Simulation summary

r2SCAN+rVV10 run on individual Ni atom on the (110) surface of W finished: nearest W neighbor distance at the minimum-energy binding site = 2.39 Å, adsorption height at the most stable site, measured from the clean surface's topmost atom = 1.76 Å, Bader charge in the most favourable adsorption site = -0.38 e, abs(μ_spin) on the adatom (Hirshfeld, lowest site) = 0.20 μB